With HSE06, we obtain for orthorhombic CsNiScF6 (Imma, no. 74) a sizes of the largest moments within atomic spheres (Ni) of 1.76 μB.